DFT results

HISS run on Al₂O₃/Al₀.₂₅Ga₀.₇₅N(0001) interface with a nearby nitrogen vacancy, Al₀.₂₅Ga₀.₇₅N (0001̄) N-face against Al₂O₃, interface 2, 0.9 Å into Al₀.₂₅Ga₀.₇₅N, site bonded to 1 Al + 3 Ga (remark: one site in one model; a metastable level in HSE06; the same calculation in HSE06 missed its lab check) finished: +2/+1 CTL relative to the Al₀.₂₅Ga₀.₇₅N VBM = 1.44 eV
HISS run on gallium vacancy near the interface of SiO₂ with the two polar faces of Al₀.₂₅Ga₀.₇₅N, 3.9 Å into the Al₀.₂₅Ga₀.₇₅N from interface 2 (N-face (0001̄) Al₀.₂₅Ga₀.₇₅N against SiO₂), site bonded to 4 N (remark: one site in one model; the defect moves or rebonds away from this site; includes a wider rearrangement of the stack; not converged with the cell's size; the same calculation in HSE06 missed its lab check) finished: +4/+3 CTL relative to the Al₀.₂₅Ga₀.₇₅N VBM = 0.52 eV